First-principles data

Ge(111), with one Cl on each top Ge atom, recoil ejection of GeCl from the surface, kick along the outward normal to the group GeCl as a whole, which has 3 Ge-Ge bonds to the surface and whose Ge lies 2.16 Å below the highest atom, 1.25 nm² cell at 0 K by r2SCAN (remark: this method missed its lab check on differences between elements' cohesive energies) → single-point removal energy of neutral GeCl with no geometry optimization 4.76 eV